ZrCoSi in Pnma, No. 62, Ge-on-Si substitution, 12.5% Ge substitution
functional: DFT (r2SCAN)
lattice constant a: 6.465 Å
b-axis lattice constant: 3.854 Å
unit-cell parameter c: 7.088 Å
mean distance between the dopant and its 9 nearest neighbours: 2.621 Å
volumetric strain based on volume per atom: 0.591 %

Nb5V in C2/m
functional: DFT (PBEsol)
lattice constant a: 4.593 Å
b-axis lattice constant: 13.59 Å
unit-cell parameter c: 3.230 Å

Mg2Au4AgAl in R-3m, No. 166, neutral Mg vacancy defect, vs. pure elements, 32 atoms/cell
functional: DFT (r2SCAN)
formation energy E_f: 1.4 eV

FePt2Ni2 in R3m, No. 160
functional: EAM (force field)
lowest zone-center optical phonon frequency (negative if imaginary): 44.75 cm^-1

CdZn2Se3 in I-4m2, Al substituting for Cd, 1 in 5
functional: DFT (r2SCAN)
energy of substitution: 0.8 eV

TiTaMnIr, (110)-cut slab, film thickness ~9 Å
functional: DFT (PBEsol)
remark: doubtful
maximum site-projected spin moment: 0.235 μ_B

Au3CuSn4 in P-3m1, neutral Au vacancy (site 4 of 4), 48-atom cell, from the pure elements
functional: PET-OMat-S (machine-learned potential)
formation energy E_f: 0.7 eV

Ti2MoSb in P4/mmm, (110) surface, 9.6 Å film
functional: DFT (r2SCAN)
work function Φ: 4.3 eV